Simulation summary

DFT (r2SCAN) run on K2PtS2 (Immm, no. 71), biaxial ε_∥ = +3%, (010) plane finished: total (electronic + ionic) dielectric constant = 9.3
DFT (r2SCAN) run on BeCd2Zn2Se5 (Imm2, no. 44) finished: total (electronic + ionic) dielectric constant = 9.8
DFT-PBEsol run on Mg4ZnS3Se2 (R3m, no. 160), biaxial ε_∥ = +1%, (0001) plane finished: total (electronic + ionic) dielectric constant = 7.6
DFT (r2SCAN) run on GaAsO3 (R3m, no. 160) finished: total (electronic + ionic) dielectric constant = 9.2
DFT (r2SCAN) run on PbBiVO5 (P-1), -1.5% uniaxial strain along [001], other dimensions held finished: total (electronic + ionic) dielectric constant = 23.6
DFT-PBEsol run on K2MgGeSeS3 (Cm, no. 8) finished: total (electronic + ionic) dielectric constant = 8.4
DFT-PBEsol run on CsRbMg3SiAs4 (P2) (remark: doubtful) finished: total (electronic + ionic) dielectric constant = 13.7
DFT-PBEsol run on Zr3TiO8 (P-43m, no. 215), biaxial ε_∥ = +0.8%, (001) plane finished: total (electronic + ionic) dielectric constant = 31.6
DFT-PBEsol run on Cs2MgBr4 (I4/mmm) finished: total (electronic + ionic) dielectric constant = 7.7
DFT-PBEsol run on LiAlS2 (P3m1) finished: total (electronic + ionic) dielectric constant = 11.3
DFT-PBEsol run on Ti4NiPt3Ge4 (P-43m, no. 215) (remark: doubtful) finished: total (electronic + ionic) dielectric constant = 25.3
DFT-PBEsol run on NaPtO6I (P312) finished: total (electronic + ionic) dielectric constant = 8.0